Simulation summary

gas-phase reaction InBr3(SMe2) → InBr3 + Me2S by PBE0-D3(BJ) → interatomic distance from indium to the sulfur atom of the leaving ligand in the reactant 2.628 angstrom, total Mayer-Wiberg bond order to the leaving ligand 0.48, relaxed bond force constant k_relaxed for the bond that dissociates 74 N/m, Bader fragment charge of the leaving ligand before dissociation 0.19 e, vertical electronic dissociation energy (unrelaxed fragments) 132 kJ mol⁻¹